Computed values

When Mg2Cd2CoCu3 [P4/mmm, tetragonal] (2 + 2 superlattice) is calculated with DFT (PBEsol), the Young's modulus (Hill average) is 89.96 GPa, the elastic constant C11 is 175.2 GPa, the elastic constant C12 is 20.10 GPa, the elastic constant C13 is 85.67 GPa, the elastic constant C33 is 113.0 GPa and the elastic constant C44 is 73.71 GPa. We ran DFT (r2SCAN) on L10 TiAl and found that its volume is 16 Å³/atom. We ran LAK on CrRh5 [P4/mmm, tetragonal] and found that its density of states within about 0.4 eV of the Fermi level is 1.138 states/eV per atom. When Co2AgAl [P4/mmm, tetragonal] is calculated with DFT (LDA), the magnetic moment is 0.5 μB/atom.